First-principles data

formula, case, method, remark, bond length F-B [Å], height above the adsorbate-free surface's top heavy atom [Å]
amorphous Si3N4 with 4.3 NH2 and 4.3 NH per nm², "F atom (bonded to B; one of 3 alike) of intact adsorbed BF3, coverage 0.86 per nm²", r²SCAN+rVV10, "one small patch, and a learned potential made the glass; the surface is metastable, as it has a lower form", 1.39, 0.5